Ge1 S3 Se1 Sn1 (P3m1, no. 156) / rVV10 / heat of formation: -0.32 eV/atom
LiSbSe2 (Cm) / PBE+D3 (remark: doubtful: it includes the strain energy of another functional's geometry) / heat of formation: -0.66 eV/atom
In4AlP3Sb2 (Cm) / DFT (r2SCAN) (remark: doubtful: it includes the strain energy of another functional's geometry) / heat of formation: -0.32 eV/atom
H6 Mg1 Sn2 Zn1 (Amm2, no. 38) / rev-vdW-DF2 / heat of formation: 0.27 eV/atom
In2 N1 P1 (P-3m1, no. 164) / rev-vdW-DF2 / heat of formation: 0.36 eV/atom
clinoenstatite (magnesium metasilicate) (P21/c, no. 14) / DFT-PBE / heat of formation: -2.80 eV/atom [observed: formation enthalpy = -3088 kJ/mol for Mg2Si2O6 (clinoenstatite, 298 K)]
CuGaS2 (copper thiogallate) (Pmn21, no. 31) / RPBE+D3 / heat of formation: -0.29 eV/atom
Cd5S4Se (R3m) / DFT-PBE / heat of formation: -0.63 eV/atom